{"formula": "H-covered diamond(111)", "case": "neutral Sn atom on C's site, 0.88 nm² cell", "xc": "HSE06-D3(BJ)//r²SCAN+rVV10", "remark": "r2SCAN+rVV10 missed its lab check; includes a rearrangement of the surface", "segregation energy from the eighth atomic layer to the top atomic layer (negative if favourable) [eV]": -6.45, "segregation energy from the eighth atomic layer to the second atomic layer (negative if favourable) [eV]": -4.16, "segregation energy from the eighth atomic layer to the third atomic layer (negative if favourable) [eV]": -1.73, "segregation energy from the eighth atomic layer to the fourth atomic layer (negative if favourable) [eV]": -0.30}